First-principles data

Compound; Space group; System; Theory; Remark; Result
hexagonal C2 In1 Zn1 Zr4; P-6m2, no. 187; -; r²SCAN; -; V/N 17.7 Å³/atom
HfSn2PtS8; P3m1; Se substituting for S (site 6 of 8), 1 in 24; HSE06; -; "calculated widest band gap in the vicinity of the Fermi level 1.508 eV; calculated occupied-unoccupied gap 1.508 eV"
monoclinic K1 Rb1 Se5 (010) surface; Cm, no. 8; t_film = 8.4 Å; r²SCAN+D3(BJ); -; surface energy per unit area 0.35 J/m²
triclinic Co1 Cu4 Pt3; P-1, no. 2; -; HSE06; -; calculated energy band gap 0.00 eV
orthorhombic Cu1 Sr2; Pnma, no. 62; point defect La_Sr (site 1 of 2), substitution level 1/16; r²SCAN; -; "unit-cell edge length a 6.906 Å; b-axis lattice constant 4.315 Å; c 15.43 Å; average bond length at the dopant site (3 nearest neighbors) 2.947 Å; volume change per atom -1.504 %"
monoclinic ordered Cs1.5Rb0.5AgBi; Pm, no. 6; neutral point defect V_Bi (site 2 of 2), simulation box of 32 atoms; r²SCAN+D3(BJ); -; "total spin moment m_s of the cell 1 μB; maximum site-projected spin moment 0.049 μB"
tetragonal As2 Hf2 Ir1 Rh1; P-4m2, no. 115; -; r²SCAN0; doubtful: it includes the strain energy of another functional's geometry; mixing energy relative to HfRhAs and HfIrAs in the F-43m structure -1.053 meV per atom
Sr6SiSn2; P-62m; -; PBEsol; -; bulk modulus B 30 GPa
hexagonal Al3 Ga2 Ru1 Sc3; P-62m, no. 189; -; r²SCAN; -; formation energy per atom -0.74 eV/atom
tetragonal Ca2 P3 Rh7 Sc1; I-4m2, no. 119; neutral point defect V_Ca, simulation box of 26 atoms; HSE06; -; electronic density of states near the Fermi level (within about 0.4 eV) 0.444 states/eV per atom
monoclinic ordered Hf0.5Zr0.5Nb2MoB4; P2/m, no. 10; -; r²SCAN; -; formation energy per atom -0.56 eV/atom
tetragonal Pt6 V1 Zr1; P4/mmm, no. 123; neutral point defect Pt_Zr, simulation box of 32 atoms; r²SCAN; -; "average outward relaxation of the first-neighbor shell around the defect 0.016 Å; maximum atomic displacement in the host lattice 0.025 Å"
monoclinic Ag2 Au1 Ba4 (110) surface; C2/m, no. 12; t_film = 13.8 Å; HSEsol; -; calculated energy band gap 0.00 eV
tetragonal Ca1 In2 Ni2 (100) surface; I4/mmm, no. 139; t_film = 6.5 Å; HSE06; -; electronic density of states near the Fermi level (within about 0.2 eV) 0.362 states/eV per atom
Ti2AlC MAX phase; -; point defect F_C, substitution level 1/8; LDA; -; electronic density of states near the Fermi level (within about 0.4 eV) 0.460 states/eV per atom
CsTiO6I; C2; -; LDA; doubtful; harmonic mean of the directional hole effective masses 2.482 m_e
orthorhombic Au1 Cu1 Zn2 (100) surface; Pmmn, no. 59; t_film = 11.0 Å; PBEsol; -; electronic density of states near the Fermi level (within about 0.2 eV) 0.337 states/eV per atom
NaLiH6Si4O12; Cc; -; MACE-MPA-0 (machine-learned potential); -; "isotropic shear modulus μ (Hill approximation) 28.03 GPa; VRH-averaged elastic modulus E 67.90 GPa; maximum zone-centre phonon frequency ω_max of the modelled cell 3555 cm⁻¹; mixing energy relative to NaH3Si2O6 and LiH3Si2O6 in the Fdd2 structure -0.081 meV per atom; polycrystalline Poisson's ratio ν (Hill average) 0.211; polycrystalline longitudinal elastic wave velocity v_l 5.968 km/s"
Pb3O4; P42/mbc; Al substituting for Pb (3-fold site), 1 in 12; r²SCAN; -; "c 6.774 Å; average bond length at the dopant site (3 nearest neighbors) 1.763 Å; volume change per atom -4.192 %"
trigonal Ba3 Hf1 Mn1 O9 Ti1; P3m1, no. 156; -; DD-r²SCANH; -; maximum site-projected spin moment 2.900 μB
CoSb2O3Br2; -; sheet; r²SCAN; not the ground state; valence band maximum below the vacuum level 5.79 eV
triclinic ordered Al1.5In0.5Se5; P1, no. 1; -; rev-vdW-DF2; -; average electron effective mass 0.40 m_e
orthorhombic Mg1 Rh1 Y1; Pnma, no. 62; point defect Al_Mg, substitution level 1/8; r²SCAN; -; "unit-cell edge length a 7.030 Å; b-axis lattice constant 4.108 Å; c 8.463 Å; average bond length at the dopant site (12 nearest neighbors) 3.006 Å; volume change per atom -0.910 %"
Br1 O2 U1; -; sheet; TASK; -; maximum site-projected spin moment 1.157 μB
tetragonal Ca1 Ir1 La1 Sr2; P4/mmm, no. 123; neutral point defect V_Sr, simulation box of 30 atoms; r²SCAN; -; electronic density of states near the Fermi level (within about 0.4 eV) 0.852 states/eV per atom
PtCuPS2; Cmc21; neutral Cu-on-Pt antisite, 30-atom cell, from the pure elements; r²SCAN; -; defect formation enthalpy ΔH_f 2.27 eV
Ba2AlTe4; P21/m; I substituting for Te (site 1 of 3), 1 in 16; r²SCAN; doubtful; electronic density of states near the Fermi level (within about 0.4 eV) 0.121 states/eV per atom
rhombohedral Bi1 Li1 Sn3 Te5; R3m, no. 160; -; HSEsol; -; calculated lowest direct band-gap energy E_dir 0.510 eV
tetragonal Pd1 Pt5 Zn4; P4/mmm, no. 123; -; HISS; -; calculated energy band gap 0.00 eV
La2Pd6Zn; P-3m1; (0001) surface, 11.7 Å film; rev-vdW-DF2; -; work function φ 4.74 eV
hexagonal niobium digermanide; P6422, no. 181; neutral point defect Ge_Nb, 27-atom supercell, Ge-rich conditions; PBEsol; -; defect formation enthalpy ΔH_f 2.21 eV
tetragonal Ag1 Y5; P4/mmm, no. 123; -; PBEsol; -; V/N 28.4 Å³/atom